DFT results

When a neutral scandium vacancy (V_{Sc}) (11-fold site) in PdSc₆Si₂ [No. 157] (relative to the pure elements, supercell of 27 atoms) is calculated with PBEsol, the ΔEf is 2.04 eV.